Crystal; Symmetry; System; observed; Method; Remark; Result
CdHgZn₃S₅; R3m, No. 160; (0001) in-plane biaxial strain of +1.6%, no out-of-plane cell relaxation; -; GGA-PBEsol; -; "direction-averaged hole mass mh (harmonic mean) 0.317 mₑ; energy difference ΔE with respect to the unstrained lattice 4.574 meV/atom; average in-plane normal stress (+ tensile, − compressive) 2.281 GPa"
Na₆S₅O; P31m, No. 157; under biaxial strain of +1.2% in the (0001) plane; -; GGA-PBEsol; doubtful; direction-averaged hole mass mh (harmonic mean) 2.713 mₑ
Cu2ScAlO4; P-3m1; -; -; r²SCAN; doubtful; direction-averaged hole mass mh (harmonic mean) 2.207 mₑ
MgZn₇O₈; Pm, No. 6; -; -; GGA-PBE; -; direction-averaged hole mass mh (harmonic mean) 0.563 mₑ
aluminium antimonide (AlSb); -; -; hole mass 0.4 m_e (zincblende, 300 K); GGA-PBE; -; direction-averaged hole mass mh (harmonic mean) 0.163 mₑ
bismuth trisulfide (Bi₂S₃); -; sheet, +1% equibiaxial in-plane strain; -; LDA; -; "direction-averaged hole mass mh (harmonic mean) 0.871 mₑ; energy difference ΔE with respect to the unstrained lattice 1.272 meV/atom; mean in-plane stress (σxx + σyy)/2 (negative in compression) 0.947 N/m"
InBi₂FeO₆; R3, No. 146; -; -; GGA-PBE; doubtful; direction-averaged hole mass mh (harmonic mean) 1.930 mₑ
yttrium orthoscandate (YScO₃); Pnma, No. 62; -; -; GGA-PBE; -; direction-averaged hole mass mh (harmonic mean) 0.982 mₑ